Simulation summary

InSb2Se3 (C2/m) by HSE06 -> formation energy -0.23 eV/atom
La2O2Te (P-3m1) by r2SCAN -> D_calc 6.42 g/cm^3, decomposition energy (negative if stable) 112 meV/atom, crystal binding energy relative to isolated atoms 6.35 eV/atom
Ti2CN (Imma, no. 74), wavelength: 633, thickness: 10 by PBEsol -> CIE 1976 colour parameter b* -8, chroma √(a*² + b*²) 8, flat-surface solar absorptance 47 %, light transmittance τv of a layer of thickness 10 nm under daylight illumination 46 %, spectral width of the hyperbolic region 0.00 eV, reflectivity difference ΔR between polarisations at λ = 633 nm 2 points
B2AsP (P-4m2, no. 115) by HSE06 -> theoretical band gap Eg 1.79 eV